DFT results

DFT (PBEsol) gives the (100) surface of FeCoNi in I4mm (6.1 Å film) a net moment of 1.72 μB/atom.
HSEsol predicts that Sr2SbVO6 in Amm2, No. 38 has a net moment of 0.08 μB/atom.